[r²SCAN+rVV10] α-AlF3(01-12) with one added AlF3 unit, added Al atom (originally bonded to 5 F) carrying 2 PEt3, 1.92 nm² cell (remark: a state may be metastable): Bader partial charge on the aluminum atom = 2.50 e, total Bader charge of the ligands = 0.28 e, Al atom outward displacement = 0.76 Å, shortest Al–surface bond length = 1.82 Å, number of remaining Al–surface bonds = 2